Calculated properties

At the PBEsol level, ordered ScTe1.75Se0.25 (No. 1) shows a heat of formation of -1.02 eV atom⁻¹.

According to rev-vdW-DF2, InPdMg5 (No. 123) has a heat of formation of -0.25 eV atom⁻¹.

According to PBEsol, HgRbCsTe (No. 216) has a heat of formation of -0.73 eV atom⁻¹.

At the SCAN level, Ni2ZrP2 (No. 139) (remark: doubtful: it includes the strain energy of another functional's geometry) shows a heat of formation of -0.90 eV atom⁻¹.

At the r2SCAN-L level, ordered Hf0.5Zr0.5ScGa2Sb2 (No. 107) shows a heat of formation of -0.45 eV atom⁻¹.

According to PBEsol, ScAsO4 (I41/a) has a heat of formation of -2.34 eV atom⁻¹.

According to OFR2, Ta2AuAl (P4/mmm) has a heat of formation of -0.19 eV atom⁻¹.

According to r2SCAN+rVV10, MnInP (No. 129) (remark: doubtful: it includes the strain energy of another functional's geometry) has a heat of formation of -0.02 eV atom⁻¹.

According to rVV10, Al3RhMg3Si2 (No. 189) has a heat of formation of -0.29 eV atom⁻¹.

At the LDA level, ordered Al0.25In0.75As0.25Sb0.75 (No. 25) shows a heat of formation of -0.13 eV atom⁻¹.

According to vdW-DF3-opt2, InPtMg2Sr (No. 107) (remark: doubtful: it includes the strain energy of another functional's geometry) has a heat of formation of -0.55 eV atom⁻¹.

According to r2SCAN, Ru3Ta2C2N3 (No. 156) has a heat of formation of 0.04 eV atom⁻¹.

According to TM, Ga2Pb2O5 (No. 46) has a heat of formation of -1.54 eV atom⁻¹.

According to LDA, ordered In0.5Al2.5N2As (No. 146) (remark: doubtful: it includes the strain energy of another functional's geometry) has a heat of formation of -0.83 eV atom⁻¹.

According to PBEsol, LuCsTe2 (No. 166) has a heat of formation of -1.32 eV atom⁻¹.

According to r2SCAN+D3(BJ)-ATM, GaTlCl2F4 (No. 12) (remark: doubtful: it includes the strain energy of another functional's geometry) has a heat of formation of -1.97 eV atom⁻¹.